DFT results

* Pb2SbTaO6 (space group Amm2): DFT-PBEsol formation enthalpy -1.74 eV per atom
* LaBiAl2O6 (space group P4/mmm): MACE-MPA-0 (machine-learned potential) formation enthalpy -2.80 eV per atom
* NaBiGe₂P₄ (space group I4̄, tetragonal): PET-OMat-S (machine-learned potential) formation enthalpy 0.02 eV per atom
* AlTaO₄ (space group P4̄m2, tetragonal): DFT-PBE formation enthalpy -2.72 eV per atom
* Ga₃P₂As (space group P3m1, trigonal): PBEsol+D3(BJ) formation enthalpy -0.31 eV per atom
* Cd₂MnZnTe₄ (space group Cm, monoclinic): DFT-PBEsol formation enthalpy -0.18 eV per atom
* SrV₇O₁₂ (space group R3̄, rhombohedral): PBE+U formation enthalpy -2.53 eV per atom
* LiBiNF (space group R3m, rhombohedral): PET-MAD-S 1.6+D3(BJ) (machine-learned potential) formation enthalpy -1.11 eV per atom